{"formula": "HfTiPd4Al2", "sg": "P-6m2", "xc": "DFT-r2SCAN", "real part of the dielectric constant at a wavelength of 633 nm": 3.4, "absorptive part ε2 of the complex permittivity for 633 nm light": 19}
{"formula": "BaCrC", "sg": "P4/nmm", "xc": "r2SCAN+rVV10", "mean atoms-in-molecules (AIM) charge on Ba [e]": 0.75, "mean atoms-in-molecules (AIM) charge on Cr [e]": 1.05, "mean atoms-in-molecules (AIM) charge on C [e]": -1.70}
{"formula": "CaY3Pt2", "sg": "Pmc21", "xc": "DFT-r2SCAN", "DOS at the Fermi level (SOC included) [per eV per atom]": 1.06, "cohesive energy with SOC [eV/atom]": 5.04}
{"formula": "Fe4Rh", "sg": "I4/m", "xc": "DFT-r2SCAN", "bulk modulus B0 [GPa]": 192}
{"formula": "defect chalcopyrite zinc gallium selenide", "xc": "DFT-r2SCAN", "average QTAIM atomic volume of Zn [Å3]": 14.8, "average QTAIM atomic volume of Ga [Å3]": 14.6, "average QTAIM atomic volume of Se [Å3]": 31.4}
{"formula": "Ge(PO4)(OH)", "sg": "P21/c", "xc": "r2SCAN shifted to the HSE06 gap", "long-wavelength index of refraction": 1.69, "optical dielectric constant": 2.85, "real refractive index (589 nm)": 1.70, "zero-frequency electronic birefringence Δn(0)": 0.033, "birefringence value (Δn) at λ = 589 nm": 0.033, "constringence": 76}
{"formula": "ZrPO4", "sg": "Cm", "xc": "r2SCAN + spin-orbit coupling", "r2SCAN+SOC band gap [eV]": 3.81}
{"formula": "K3La3SnS8", "sg": "R-3m", "xc": "r2SCAN + spin-orbit coupling", "valence-band spin splitting Δv [meV]": 0.00, "α (VB spin splitting) [eV Å]": 0.00, "conduction-band spin splitting Δc [meV]": 0.00, "conduction-band spin-splitting coefficient α [eV Å]": 0.00}
{"formula": "Y2PtAl8", "sg": "P4/mmm", "xc": "DFT-r2SCAN", "distance between the nearest platinum and aluminum atoms [Å]": 2.55, "shortest Al–Al bond length [Å]": 2.77, "distance between the nearest yttrium and aluminum atoms [Å]": 2.99}
{"formula": "InNbS2", "sg": "P-6m2", "xc": "DFT-r2SCAN", "small-sphere absorption in water over the 400–700 nm range [μm²/μm³]": 14, "small-sphere absorption in water over the 700–1350 nm range [μm²/μm³]": 8.9}
{"formula": "Ag2Ga2Te3S", "sg": "C2", "xc": "GW (G0W0@r2SCAN)", "calculated lowest direct bandgap [eV]": 1.50, "Z(VBM)": 0.76, "CBM quasiparticle weight Z": 0.79, "bandgap calculated with spin–orbit coupling (SOC) [eV]": 1.39, "calculated spin-orbit-corrected direct band-gap energy [eV]": 1.39}
{"formula": "Ti2Pd2Ag2InAl", "sg": "P-4m2", "xc": "DFT-r2SCAN", "atomic volume [Å³ per atom]": 16.4}
{"formula": "Mg5Pd10Si16", "sg": "F-43m", "xc": "DFT-r2SCAN", "orbital-resolved DOS at EF for Pd 4d (eV⁻¹ per Pd atom)": 0.13, "orbital-resolved DOS at EF for Si 3p (eV⁻¹ per Si atom)": 0.17}
{"formula": "Cu4CoBr6F", "sg": "Cm", "xc": "r2SCAN+U", "mean atoms-in-molecules (AIM) charge on Cu [e]": 0.70, "mean atoms-in-molecules (AIM) charge on Co [e]": 1.12, "mean atoms-in-molecules (AIM) charge on Br [e]": -0.52, "mean atoms-in-molecules (AIM) charge on F [e]": -0.78}
{"formula": "Zr3Sn", "sg": "Pm-3m", "xc": "DFT-r2SCAN", "small-sphere absorption in water over the 400–700 nm range [μm²/μm³]": 16, "small-sphere absorption in water over the 700–1350 nm range [μm²/μm³]": 4.6}
{"formula": "WNi6Zn", "sg": "P4/mmm", "xc": "DFT-r2SCAN", "electronic density of states at the Fermi level N(EF) [per eV per atom]": 0.14}